{"formula": "CoZnO2", "sg": "P3m1", "case": "+2.4% biaxial strain in the (0001) plane", "xc": "PBEsol", "strain normal to the (0001) plane [%]": -3.159}
{"formula": "Cd5ZnS3Se3", "sg": "P3m1", "case": "+0.5% biaxial strain in the (0001) plane", "xc": "r2SCAN", "strain normal to the (0001) plane [%]": -0.434}
{"formula": "Pt2Sn2S7Se", "sg": "P3m1", "case": "-0.75% isotropic strain within the (0001) plane", "xc": "PBE+D3(BJ)", "strain normal to the (0001) plane [%]": 1.071}
{"formula": "TiSiC2", "sg": "P3m1", "case": "+0.75% isotropic strain within the (0001) plane", "xc": "PBEsol", "strain normal to the (0001) plane [%]": -1.089}
{"formula": "Ga2TeSe", "sg": "R3m", "case": "-1.2% isotropic strain within the (0001) plane", "xc": "r²SCAN+D3(BJ)", "strain normal to the (0001) plane [%]": 0.770}
{"formula": "Cu2NiCo2", "sg": "R3m", "case": "-1.5% isotropic strain within the (0001) plane", "xc": "PBEsol", "strain normal to the (0001) plane [%]": 0.923}
{"formula": "ZnBeS2", "sg": "P3m1", "case": "+1.5% isotropic strain within the (0001) plane", "xc": "PBE", "strain normal to the (0001) plane [%]": -0.664}
{"formula": "AlCo", "sg": "R-3m", "case": "-2% isotropic strain within the (0001) plane", "xc": "PBEsol", "strain normal to the (0001) plane [%]": 1.064}
{"formula": "AlMo3C2 MAX phase", "case": "-2.4% isotropic strain within the (0001) plane", "xc": "r2SCAN", "strain normal to the (0001) plane [%]": 2.189}
{"formula": "NbWS3Te", "sg": "P3m1", "case": "-1.5% biaxial strain in the (0001) plane", "xc": "PBE+D3(BJ)", "strain normal to the (0001) plane [%]": 0.903}
{"formula": "Al2BiLaO6", "sg": "R32", "case": "-1% isotropic strain within the (0001) plane", "xc": "r2SCAN", "strain normal to the (0001) plane [%]": 0.486}
{"formula": "CoMnSc12Te4", "sg": "P-62m", "case": "+2.25% isotropic strain within the (0001) plane", "xc": "PBEsol", "strain normal to the (0001) plane [%]": -1.663}
{"formula": "AlBNP", "sg": "P3m1", "case": "+1% isotropic strain within the (0001) plane", "xc": "PBE", "strain normal to the (0001) plane [%]": -0.284}
{"formula": "Al2NP", "sg": "P3m1", "case": "-2% isotropic strain within the (0001) plane", "xc": "PBEsol", "strain normal to the (0001) plane [%]": 1.272}
{"formula": "ScGe2SbTe5", "sg": "P3m1", "case": "+2% isotropic strain within the (0001) plane", "xc": "rev-vdW-DF2", "strain normal to the (0001) plane [%]": -1.644}
{"formula": "InFe2O4", "sg": "R-3m", "case": "+3% isotropic strain within the (0001) plane", "xc": "PBEsol", "strain normal to the (0001) plane [%]": -3.026}
{"formula": "Mn3CdSe4", "sg": "P3m1", "case": "+0.8% isotropic strain within the (0001) plane", "xc": "PBE", "strain normal to the (0001) plane [%]": -0.834}
{"formula": "GaInAsSb", "sg": "P3m1", "case": "-2.4% isotropic strain within the (0001) plane", "xc": "PBE", "strain normal to the (0001) plane [%]": 1.182}
{"formula": "SnCa3I8", "sg": "P3m1", "case": "-1% isotropic strain within the (0001) plane", "xc": "rev-vdW-DF2", "strain normal to the (0001) plane [%]": 0.795}
{"formula": "Mg6As3Bi", "sg": "R-3m", "case": "-0.75% isotropic strain within the (0001) plane", "xc": "PBEsol", "strain normal to the (0001) plane [%]": 0.922}
{"formula": "Zr4HfCN4", "sg": "R3m", "case": "+1.5% isotropic strain within the (0001) plane", "xc": "PBE", "strain normal to the (0001) plane [%]": -1.083}
{"formula": "Hf3SnO8", "sg": "P3m1", "case": "+1.6% isotropic strain within the (0001) plane", "xc": "LDA", "strain normal to the (0001) plane [%]": -2.232}
{"formula": "GeSi7", "sg": "R3m", "case": "+1.6% isotropic strain within the (0001) plane", "xc": "PBEsol", "strain normal to the (0001) plane [%]": -0.683}
{"formula": "GaAlTi2O6", "sg": "R3", "case": "+1.5% isotropic strain within the (0001) plane", "xc": "PBEsol", "strain normal to the (0001) plane [%]": -1.404}